Computed values

| formula | symmetry | case | method | result | measured |
|---|---|---|---|---|---|
| La₂O₃ | P-4m2, tetragonal | - | SevenNet-l3i5 (machine-learned potential) | isotropic shear modulus μ (Hill approximation) 36.96 GPa; E_VRH 98.61 GPa; C11 163.2 GPa; C12 77.36 GPa; C13 60.70 GPa; C33 167.0 GPa | - |
| Hf₂Zr₅N₇ | C2/m, monoclinic | ordered C2/m structure with 33% unlike-atom pairs | DFT-PBE | V/N 12 Å^3/atom | - |
| KPO₃ | R3m, rhombohedral | at a pressure of 2 GPa | DFT-PBEsol | cell parameter a 5.677 angstrom; c lattice constant 8.127 angstrom; mass per unit volume 2.593 g/cm3; average distance from each atom to its closest neighbor 1.722 angstrom; average nearest-neighbor distance at the 6-coordinate P site 2.335 angstrom | KPO3 (phase not stated) at ambient pressure: density 2.39 g/cm³ |
| LiSrTiH₆ | F-43m, cubic | uniaxial strain ε = -3% along [111] | PET-OMat-S+D3(BJ) (machine-learned potential) | V/N 12 Å^3/atom | - |